Ba₈AgGa₂ (space group C2/m, no. 12) was studied in r2SCAN, where its nearest-neighbour bond length d(Ba–Ga) equals 3.36 Å and its nearest-neighbour bond length d(Ba–Ag) equals 3.51 Å.
NaAgS₅ (space group P2/c, no. 13) was studied in r2SCAN+rVV10, where its S–S nearest-neighbor distance equals 2.06 Å, its nearest-neighbour bond length d(Ag–S) equals 2.40 Å and its nearest-neighbour bond length d(Na–S) equals 2.78 Å.
Within r2SCAN+U+rVV10, FeAlO₂Cl₂ (space group Pmm2, no. 25) is found to have a nearest-neighbour bond length d(Al–O) of 1.89 Å, a nearest-neighbour bond length d(Fe–O) of 1.94 Å, a nearest-neighbour bond length d(Al–Cl) of 2.31 Å and a nearest-neighbour bond length d(Fe–Cl) of 2.36 Å.
Mo₂Rh₉Ir (space group P1̄, no. 2) was studied in r2SCAN, where its nearest-neighbour bond length d(Mo–Rh) equals 2.63 Å, its Rh–Rh nearest-neighbor distance equals 2.66 Å and its nearest-neighbour bond length d(Rh–Ir) equals 2.67 Å.
K2Al2Sb3 (space group P21/c) was studied in r2SCAN+rVV10, where its nearest-neighbour bond length d(Al–Sb) equals 2.66 Å, its nearest-neighbour bond length d(K–Sb) equals 3.37 Å and its nearest-neighbour bond length d(K–Al) equals 3.44 Å.
KGeIO₆ (space group P312, no. 149) was studied in r2SCAN, where its nearest-neighbour bond length d(I–O) equals 1.89 Å, its nearest-neighbour bond length d(Ge–O) equals 1.90 Å and its nearest-neighbour bond length d(K–O) equals 2.74 Å.
Within r2SCAN, Bi₃Cu₂Sb₃O₁₄ (space group R3̄m, no. 166) is found to have a nearest-neighbour bond length d(Cu–O) of 1.89 Å, a nearest-neighbour bond length d(Sb–O) of 1.95 Å and a nearest-neighbour bond length d(Bi–O) of 2.38 Å.
Pd₃CuGa₄ (space group R3, no. 146) was studied in r2SCAN, where its nearest-neighbour bond length d(Pd–Ga) equals 2.52 Å and its nearest-neighbour bond length d(Cu–Ga) equals 2.53 Å.
CaMgZnIn (space group F-43m) was studied in r2SCAN, where its nearest-neighbour bond length d(Ca–In) equals 3.09 Å and its nearest-neighbour bond length d(Mg–Zn) equals 3.09 Å.
Within r2SCAN+U+rVV10, Cs₃TlV₂Cl₉ (space group C2/m, no. 12) is found to have a nearest-neighbour bond length d(V–Cl) of 2.37 Å, a nearest-neighbour bond length d(Tl–Cl) of 2.97 Å and a nearest-neighbour bond length d(Cs–Cl) of 3.59 Å.
LaSbOSe₂ (space group P4/nmm, no. 129) was studied in r2SCAN+rVV10, where its nearest-neighbour bond length d(La–O) equals 2.38 Å and its nearest-neighbour bond length d(Sb–Se) equals 2.53 Å.
Within r2SCAN+rVV10, NiCo₃Se₈ (space group C2/m, no. 12) is found to have a nearest-neighbour bond length d(Co–Se) of 2.35 Å and a nearest-neighbour bond length d(Ni–Se) of 2.37 Å.
Within r2SCAN, Y₂Fe₃Si₅ (space group Ibam, no. 72) is found to have a nearest-neighbour bond length d(Fe–Si) of 2.30 Å and a nearest-neighbour bond length d(Y–Si) of 2.87 Å.
Y₄AuSe₃ (space group Cmmm, no. 65) was studied in r2SCAN, where its nearest-neighbour bond length d(Y–Au) equals 2.86 Å and its nearest-neighbour bond length d(Y–Se) equals 2.91 Å.
Au₆GaSn (space group R3̄, no. 148) was studied in r2SCAN, where its nearest-neighbour bond length d(Au–Ga) equals 2.60 Å and its nearest-neighbour bond length d(Au–Sn) equals 2.86 Å.
Within r2SCAN, K2S2O5 (space group P21/m) is found to have a nearest-neighbour bond length d(S–O) of 1.47 Å and a nearest-neighbour bond length d(K–O) of 2.69 Å.
Mg₂Ni₂H₅ (space group P4/mmm, no. 123) was studied in r2SCAN, where its nearest-neighbour bond length d(Ni–H) equals 1.64 Å and its nearest-neighbour bond length d(Mg–H) equals 2.18 Å.
Tm₄Mn₄Sn₇ (space group I4/mmm, no. 139) was studied in r2SCAN, where its nearest-neighbour bond length d(Mn–Sn) equals 2.78 Å, its Sn–Sn nearest-neighbor distance equals 2.88 Å and its nearest-neighbour bond length d(Tm–Sn) equals 2.99 Å.
CsK₂VF₆ (space group P2₁/c, no. 14) was studied in r2SCAN+U, where its nearest-neighbour bond length d(V–F) equals 1.94 Å, its nearest-neighbour bond length d(K–F) equals 2.61 Å and its nearest-neighbour bond length d(Cs–F) equals 2.79 Å.
Within r2SCAN, SrNi₂Bi₂ (space group P2₁/m, no. 11) is found to have a nearest-neighbour bond length d(Ni–Bi) of 2.61 Å and a nearest-neighbour bond length d(Sr–Ni) of 3.14 Å.
Cs₂TlSb (space group P2₁/m, no. 11) was studied in r2SCAN+rVV10, where its nearest-neighbour bond length d(Tl–Sb) equals 3.00 Å and its nearest-neighbour bond length d(Cs–Sb) equals 3.85 Å.
Within r2SCAN, Ca3Ag2Ge4 (space group C2/m) is found to have a Ge–Ge nearest-neighbor distance of 2.51 Å, a nearest-neighbour bond length d(Ag–Ge) of 2.59 Å and a nearest-neighbour bond length d(Ca–Ge) of 3.01 Å.
2H-LiNbSe₂ was studied in r2SCAN, where its nearest-neighbour bond length d(Nb–Se) equals 2.62 Å and its nearest-neighbour bond length d(Li–Se) equals 2.67 Å.
LiFe₄CrO₈ (space group C2/m, no. 12) was studied in r2SCAN+U, where its nearest-neighbour bond length d(Fe–O) equals 1.86 Å, its nearest-neighbour bond length d(Cr–O) equals 1.98 Å and its nearest-neighbour bond length d(Li–O) equals 2.06 Å.
CuNpI₆ (space group C2/m, no. 12) was studied in r2SCAN+U+rVV10, where its nearest-neighbour bond length d(Cu–I) equals 2.69 Å and its nearest-neighbour bond length d(Np–I) equals 2.92 Å.
Within r2SCAN, MgPd₃Al₆ (space group P2₁/m, no. 11) is found to have a nearest-neighbour bond length d(Pd–Al) of 2.49 Å and a nearest-neighbour bond length d(Mg–Al) of 2.71 Å.
ordered Cs₀.₂₅Li₀.₇₅SnBr₃ (space group Im3̄, no. 204) was studied in r2SCAN+rVV10, where its nearest-neighbour bond length d(Li–Br) equals 2.68 Å, its nearest-neighbour bond length d(Sn–Br) equals 2.95 Å and its nearest-neighbour bond length d(Cs–Br) equals 3.93 Å.
Within r2SCAN+U+rVV10, KCdCo2Cl8 (space group P-1) is found to have a nearest-neighbour bond length d(Co–Cl) of 2.20 Å, a nearest-neighbour bond length d(Cd–Cl) of 2.60 Å and a nearest-neighbour bond length d(K–Cl) of 3.41 Å.
CdIn₂F₄ (space group I4/mmm, no. 139) was studied in r2SCAN+rVV10, where its nearest-neighbour bond length d(Cd–F) equals 2.34 Å and its nearest-neighbour bond length d(In–F) equals 2.39 Å.
Within r2SCAN+rVV10, Y₃ScSb₄ (space group Cmmm, no. 65) is found to have a nearest-neighbour bond length d(Sc–Sb) of 2.99 Å and a nearest-neighbour bond length d(Y–Sb) of 3.05 Å.
Na₂Co(H₂P₂O₇)₂·4H₂O (space group P2₁/m, no. 11) was studied in r2SCAN+U+rVV10, where its nearest-neighbour bond length d(H–O) equals 0.96 Å, its nearest-neighbour bond length d(P–O) equals 1.50 Å, its nearest-neighbour bond length d(Co–O) equals 2.08 Å and its nearest-neighbour bond length d(Na–O) equals 2.26 Å.
Within r2SCAN+rVV10, BaRuSb2 (space group Cmcm) is found to have a nearest-neighbour bond length d(Ru–Sb) of 2.54 Å and a nearest-neighbour bond length d(Ba–Sb) of 3.57 Å.